Computed values

Se0.4Ge0.24Te0.21Sb0.15 glass by r2SCAN (remark: a learned potential made the glass) → static relative permittivity εr 18.6
Se0.59Ge0.41 glass by r2SCAN with HSE06's shift (remark: a learned potential made the glass) → refractive index at 1550 nm 2.873
In0.8W0.13Sn0.07O1.73 glass by r2SCAN (remark: a learned potential made the glass) → static relative permittivity εr 15.5
Al0.66Lu0.2Y0.14O1.5 glass by r2SCAN+rVV10 (remark: a learned potential made the glass) → gravimetric density 4.851 g/cm3, Young's modulus 122 GPa, cation coordination number (mean) 5.02, avg. bond length 1.994 Å, formation energy E_f -3.42 eV atom⁻¹
Ta0.35Hf0.3Si0.29Zr0.06O2.17 glass by r2SCAN with HSE06's shift (remark: a learned potential made the glass) → theoretical optical band gap Eg from the Tauc plot 5.13 eV, refractive index at 633 nm 1.908
silicon calcium magnesium oxynitride glass (Ca/(Si+Ca+Mg) = 0.17, Mg/(Si+Ca+Mg) = 0.11, N/(N+O) = 0.59) by r2SCAN+rVV10 (remark: a learned potential made the glass) → gravimetric density 2.885 g/cm3, Young's modulus 141 GPa, cation coordination number (mean) 4.40, avg. bond length 1.928 Å, formation energy E_f -1.90 eV atom⁻¹
hafnium aluminum zirconium oxynitride glass (Al/(Hf+Al+Zr) = 0.28, Zr/(Hf+Al+Zr) = 0.05, N/(N+O) = 0.31) by r2SCAN (remark: a learned potential made the glass) → static relative permittivity εr 17.8
Te0.53Sb0.29Ge0.18 glass by r2SCAN with HSE06's shift (remark: a learned potential made the glass) → refractive index at 1550 nm 4.922
Si0.5Mg0.34Al0.16O1.58 glass by r2SCAN with HSE06's shift (remark: a learned potential made the glass) → theoretical optical band gap Eg from the Tauc plot 5.93 eV, refractive index at 633 nm 1.576
amorphous Ta43Zr43Y14 oxide by r2SCAN (remark: a learned potential made the glass) → static relative permittivity εr 20.9
S0.43Ge0.34Se0.23 glass by r2SCAN+rVV10 (remark: a learned potential made the glass) → gravimetric density 3.247 g/cm3, Young's modulus 17.2 GPa, mean coordination 2.67, avg. bond length 2.286 Å, formation energy E_f -0.262 eV atom⁻¹
amorphous Si70B30 oxynitride with 31% N by r2SCAN+rVV10 (remark: a learned potential made the glass) → gravimetric density 2.335 g/cm3, Young's modulus 87.6 GPa, cation coordination number (mean) 3.66, avg. bond length 1.603 Å, formation energy E_f -2.17 eV atom⁻¹
Se0.45Ge0.35Te0.2 glass by r2SCAN with HSE06's shift (remark: a learned potential made the glass) → refractive index at 1550 nm 3.090
B0.45Si0.32P0.23O1.89 glass by r2SCAN with HSE06's shift (remark: a learned potential made the glass) → theoretical optical band gap Eg from the Tauc plot 7.67 eV, refractive index at 633 nm 1.469
In0.75Hf0.2Ga0.05O1.6 glass by r2SCAN+rVV10 (remark: a learned potential made the glass) → gravimetric density 7.392 g/cm3, Young's modulus 119 GPa, cation coordination number (mean) 5.74, avg. bond length 2.137 Å, formation energy E_f -2.24 eV atom⁻¹
aluminum boron silicon oxynitride glass (B/(Al+B+Si) = 0.2, Si/(Al+B+Si) = 0.18, N/(N+O) = 0.46) by r2SCAN with HSE06's shift (remark: a learned potential made the glass) → theoretical optical band gap Eg from the Tauc plot 5.05 eV, refractive index at 633 nm 1.837